At the B3LYP-D4/C-PCM with 12 explicit outer waters level, the [Mn(C4H5O6)(H2O)4]⁺ cation in water (octahedral, sextet, ligand bound by 1 alcohol OH and 1 carboxyl O, protonated at alcohol O, carboxyl O and coordinated alcohol O; ligand, in any protonation state: L-tartrate) shows a mean bond length from Mn to the ligand's carboxyl O of 2.186 Å, a mean bond length from Mn to the ligand's alcohol OH of 2.205 Å, a mean bond length from Mn to water of 2.226 Å, a number of hydrogen bonds donated to the outer waters of 10 and a number of hydrogen bonds accepted from the outer waters of 4.